First-principles data

formula & space group & method & volume [Å³ per atom] \\
\hline
Y$_{3}$Sc$_{2}$In$_{3}$ & Immm, No. 71 & r²SCAN & 26 \\
Na2La2PtO6 & C2 & r²SCAN & 14 \\
K$_{6}$Cd$_{2}$O$_{5}$ & Cm, No. 8 & r²SCAN & 22 \\
CsRbGeTe2Se & C2/m & r2SCAN+rVV10 & 40 \\